Computed values

Q: What does r2SCAN+rVV10 give for Mo2CrS2Se4 in P3m1 (remark: not the ground state; doubtful)?
A: The theoretical electronic band gap is 0.0 eV.

Q: What does DFT-PBEsol give for Sr2ZrTaO6 in Fm-3m (-0.5% uniaxial strain along [110])?
A: The mean atomic volume is 13 Å^3/atom.

Q: What does rVV10 give for Kr in Fm3̄m (+1% biaxial strain in the (111) plane)?
A: The electron effective mass is 0.43 m₀.
In experiments on unstrained Kr (solid, Fm-3m), the electron mass is 0.5 m_e (from Wannier series of methyl iodide impurity, impurity absorption spectra).

Task: estimate the DFT-PBEsol result for Hf₃Sn in Pm3̄n.
Answer: VRH Poisson's ratio 0.336, isotropic aggregate VP 3.693 km s⁻¹, S-wave velocity of the polycrystalline material 1.835 km s⁻¹ and θD from the mean sound velocity 222.2 K

Q: What does DFT (LDA) give for MnFe₃PtNi in Pmm2 (at 2.5 GPa) (remark: doubtful)?
A: The N(E) within ~0.2 eV of EF is 1.202 states/eV per atom, the near-EF spin polarization is -12.95 % and the largest single-site spin moment (m_max) is 2.364 Bohr magnetons.

Q: What does DFT (r2SCAN) give for Al₆BSb₇ in R3m?
A: The heat of formation is -0.1 eV/atom.

Task: estimate the GW (G₀W₀@PBE) result for LiAlTe₂ in I4̄2d.
Answer: theoretical electronic band gap 3.2 eV

Q: What does WC give for Na₂PtS₂ in Immm (+1.6% uniaxial strain along [010])?
A: The theoretical electronic band gap is 0.6 eV.

Task: estimate the HSEsol result for Co₃NiAl₂ in Cm (+1.6% biaxial strain in the (100) plane).
Answer: net spin moment 1.0 μ_B/atom

Task: estimate the hybrid DFT (HSE06) result for V₂Pt₃Zn in P4/mmm (remark: doubtful: it includes the strain energy of another functional's geometry).
Answer: heat of formation -0.7 eV/atom

Q: What does hybrid DFT (HSE06) give for NbSnS₃Se in P3m1?
A: The theoretical electronic band gap is 0.0 eV.

Q: What does SOGGA11 give for C₁₄H₈CuAs₆O₂ in P1̄ (at 3 GPa)?
A: The N(E) within ~0.4 eV of EF is 0.100 states/eV per atom.

Q: What does PBEsol+SOC give for WFe₂AuN in P4/mmm (on the lattice of CrFe2AuN)?
A: The net spin moment is 0.6 μ_B/atom.

Q: What does DFT-PBEsol give for Mn₄CuC₂As in P6̄m2?
A: The bulk modulus K is 184 GPa.

Task: estimate the hybrid DFT (HSE06) result for Cr₄Zn₂CAs in P3̄m1 (remark: doubtful).
Answer: mean atomic volume 15 Å^3/atom

Q: What does DFT (r2SCAN) give for YTi₂Co₂ in I4/mmm (remark: doubtful: it includes the strain energy of another functional's geometry)?
A: The heat of formation is -0.2 eV/atom.

Q: What does DFT-PBEsol give for Ti2Rh2Co2ZnAl in P-4m2?
A: The bulk modulus K is 207 GPa.

Q: What does DFT-PBEsol give for Nb5WC3N3 in P3m1 (-0.75% biaxial strain in the (10-10) plane)?
A: The mean atomic volume is 11 Å^3/atom.

Q: What does PBEsol+SOC give for Nb2Co3NiSi4 in P-4m2?
A: The N(E) within ~0.2 eV of EF is 0.571 states/eV per atom, the largest single-site spin moment (m_max) is 0.294 Bohr magnetons and the maximum absolute m_orb over all atomic sites is 0.018 Bohr magnetons.

Task: estimate the DFT (r2SCAN) result for NbIr₂Co in Ama2.
Answer: mean atomic volume 14 Å^3/atom

Task: estimate the DFT (r2SCAN) result for HfFe₄Co in F4̄3m.
Answer: mass per unit volume 9.696 g cm⁻³, mean nearest-neighbor separation 2.538 Å, lattice parameter a 6.809 Å and mean Co-site bond distance (CN = 16) 2.853 Å

Q: What does r2SCAN+D3(BJ) give for COSe in R3m (on the lattice of COS) (remark: doubtful)?
A: The electron effective mass is 1.38 m₀.

Task: estimate the HSE06+D3 result for rhombohedral Sb2Te3 in R-3m (+2.4% shear strain between [11-20] and [1-100]).
Answer: theoretical direct gap Eg,dir 0.311 eV, strain-induced change in total energy 1.721 meV atom⁻¹ and shearing stress (τ) 0.714 GPa

Task: estimate the DFT (LDA) result for FePt2Zn in P4/mmm (remark: doubtful).
Answer: E_MCA (positive: easy axis, negative: easy plane) 0.189 meV atom⁻¹ and MAE density (easy axis if positive) 2.205 MJ/m³

Task: estimate the r2SCAN+D3(BJ)-ATM result for Ba3OS2 in P-3m1 (P3m1 order with 17% unlike pairs).
Answer: mean atomic volume 28 Å^3/atom

Q: What does hybrid DFT (HSE06) give for Cd₄Hf₃SnO₁₂ in P1̄ (+3% uniaxial strain along [001])?
A: The theoretical direct gap Eg,dir is 3.679 eV and the median photon energy of the optical transitions is 9.592 eV.

Q: What does TASK give for Hg₃SnTe₃S in Cm?
A: The theoretical electronic band gap is 0.0 eV.

Task: estimate the DD-r2SCANH result for CTe₂ in P4₂/mnm.
Answer: theoretical direct gap Eg,dir 2.958 eV

Q: What does vdW-DF2 give for Sc₂Hg₃Sb₄ in P4̄3m?
A: The electron effective mass is 0.45 m₀.

Q: What does SevenNet-l3i5 (machine-learned potential) give for LiAg₄ in Immm (remark: without LO-TO splitting)?
A: The highest-frequency Γ mode without LO–TO splitting is 302 cm⁻¹.

Task: estimate the DFT (r2SCAN) result for ZnSc₂SnN₄ in Pm (on the lattice of ZnGa2SnN4).
Answer: direction-averaged hole mass mh (harmonic mean) 1.098 m₀

Q: What does hybrid DFT (HSE06) give for YCoZn4 in F-43m?
A: The mean atomic volume is 15 Å^3/atom.